KLaAlNbO6 in F-43m, No. 216 by r2SCAN => electronic dielectric permittivity ε_el (r2SCAN meta-GGA) 4.62
LaSn6Ru3IrTe6 in R3, No. 146 by r2SCAN => electronic dielectric permittivity ε_el (r2SCAN meta-GGA) 29.69
GaVO4 in Pc, No. 7 by r2SCAN => electronic dielectric permittivity ε_el (r2SCAN meta-GGA) 2.83
LiGaTiGeO6 in P1, No. 1 by r2SCAN => electronic dielectric permittivity ε_el (r2SCAN meta-GGA) 4.06
ordered Hf0.5Zr0.5S3 in Pm, No. 6 by r2SCAN => electronic dielectric permittivity ε_el (r2SCAN meta-GGA) 6.89
LuB3O6 in Cc by r2SCAN => electronic dielectric permittivity ε_el (r2SCAN meta-GGA) 2.97
tetragonal ZrO2 by r2SCAN => electronic dielectric permittivity ε_el (r2SCAN meta-GGA) 5.07 [expt.: electronic permittivity 4.9 (tetragonal, average over directions)]
LaNbO4 in P21, No. 4 by r2SCAN => electronic dielectric permittivity ε_el (r2SCAN meta-GGA) 4.97